Formula  Symmetry  Functional  Result
BaCu2F7  C2/c  DFT (r2SCAN)  nearest neighbours (Cu–F) 1.84 Å; nearest neighbours (Ba–F) 2.68 Å
CuRh$_2$Ti  Pmmn, No. 59  DFT (r2SCAN)  nearest neighbours (Ti–Rh) 2.59 Å; nearest neighbours (Rh–Cu) 2.60 Å